## AuBi<sub>2</sub> (space group P-3m1)
r2SCAN+D4 results
formation energy: 0.01 eV/atom

## BiAsS<sub>3</sub> (space group Pnma)
r2SCAN+rVV10 results
formation energy: -0.27 eV/atom

## Cu<sub>5</sub>FeO<sub>8</sub> (space group P-1)
r2SCAN+U results
formation energy: -0.82 eV/atom

## Bi<sub>2</sub>Si<sub>3</sub>O<sub>9</sub> (space group P6<sub>3</sub>/m)
r2SCAN0 results
formation energy: -2.47 eV/atom